| Formula | System | Theory | Remark | Core-level Ga 2p3/2 binding energy (from the vacuum level of the adsorbate-free surface, calibrated to one measured line) [eV] |
|---|---|---|---|---|
| hydroxylated (010) face of beta-Ga2O3 bearing 5.8 terminal and 5.8 bridging OH groups per square nanometer | surface Ga atom (bonded to 4 O, and to O of the adsorbate; 1.9 Å below the adsorbate-free surface's top heavy atom) beside the adsorbed product of the step OH* + MeOH → OMe* + H2O, coverage 0.73 per nm² | PBEsol ΔSCF on r2SCAN+rVV10 geometries | its lab check passed, but had no case like this; its calibration, in a metal, may not carry over; the product may have lower forms | 1122.31 |
| bare GaN (10-10) substrate | surface Ga atom (bonded to 3 N, and to Cl of the adsorbate; 0.1 Å below the adsorbate-free surface's top heavy atom; Ga-N 1.84 to 1.95 Å, Ga-adsorbate Cl 2.34 Å; one of 2 alike) beside intact adsorbed TaCl5, coverage 1.01 per nm² | r2SCAN ΔSCF on r2SCAN+rVV10 geometries | its lab check passed, but had no case like this; partly dissociated, with a bond stretched by over 18%; its calibration, in a metal, may not carry over | 1121.84 |